Computed values

crystal & symmetry & functional & net moment [μB/atom] \\
\hline
NbNi3Pt4 & I4/mmm & r2SCAN & 0.0 \\
K3Eu(PO4)2 & P21/m & r2SCAN & 0.4 \\
BaU2Te5 & I4/mcm & r2SCAN+rVV10 & 0.0 \\
Hf2CoAl3 & P63/mmc & r2SCAN & 0.3 \\
Gd2Ti2O7 & C2/m & r2SCAN & 0.0 \\
Li2CaPuF8 & I-4 & r2SCAN+U & 0.3 \\
K2LaPaS4 & P2/m & r2SCAN+rVV10 & 0.0 \\
Cu3Zn3Te2O12 & I2_13 & r2SCAN+U & 0.0 \\
Sr6Rh5O15 & R32 & r2SCAN & 0.0 \\
Ni2RhPt & I4/mmm & r2SCAN & 0.8 \\
Ag4Cu2F9 & C2/c & r2SCAN & 0.2 \\
Fe3Co4Ga & P4/mmm & r2SCAN & 1.9 \\
UTe2Br2 & C2/m & r2SCAN+rVV10 & 0.0 \\
Y3Co4Ge4 & Immm & r2SCAN & 0.2 \\
Cs2CuHgF6 & I4/mmm & r2SCAN & 0.1 \\
K2Zn3RhF12 & C2/m & r2SCAN & 0.1 \\
Nb2Te3S & P3m1 & r2SCAN+rVV10 & 0.3 \\
AgCuPdO4 & Imma & r2SCAN & 0.0 \\
MnInCl2F & P4/mmm & r2SCAN+U & 0.0 \\
MnPaF6 & R-3 & r2SCAN+U & 0.8 \\
Tl2HgNpI6 & R3 & r2SCAN+U & 0.3 \\
Sr2MnPd4Ge3 & P-4m2 & r2SCAN & 0.0 \\
Eu2Mn5Al12 & R-3m & r2SCAN & 1.1 \\
Ca2CoRh2 & Immm & r2SCAN & 0.0 \\
NbCrIr6 & P-6m2 & r2SCAN & 0.0 \\
Ba2LaThO6 & P2_1/c & r2SCAN & 0.1 \\
RbCrUO6 & P2_1/c & r2SCAN+U & 0.0 \\
GaGe4V20S40 & I-4 & r2SCAN & 0.1 \\
Ce2Ni2Zn & Immm & r2SCAN & 0.0 \\
NiPd3Cu4 & Immm & r2SCAN & 0.1 \\
K2NiSnO4 & C2 & r2SCAN+U & 0.2 \\
BaFeB & P4/nmm & r2SCAN+rVV10 & 0.0 \\